Computed values

1. fluorinated wurtzite ZnO(10-10) (F coverage 11.9 nm⁻²), surface Zn atom (bonded to F, and to C of the adsorbate; 0.4 Å above the adsorbate-free surface's top heavy atom) beside reacted GaMe3 (split into C2H6Ga (on F and O) and CH3 (on Zn)), adsorbed at an areal density of 0.75/nm²: r2SCAN ΔSCF on r2SCAN+rVV10 geometries (remark: its lab check passed, but had no case like this; the surface is metastable, as it has a lower form; its calibration, in a metal, may not carry over; other products may be lower) Zn 2p3/2 BE (vs. E_vac of the adsorbate-free surface, one-point calibration to experiment) 1029.26 eV